Computed values

Formula  System  Functional  Remark  a-axis lattice constant [Å]  c [Å]
hexagonal wurtzite GaN having Zn on 12.5% of its cation sites and compensating vacancies on 4.17% of its N sites  relaxed lattice parameters and positions (zero stress), one Ga42Zn6N46 SQS, no configurational averaging  HSE06  not checked against measurements  3.207  5.210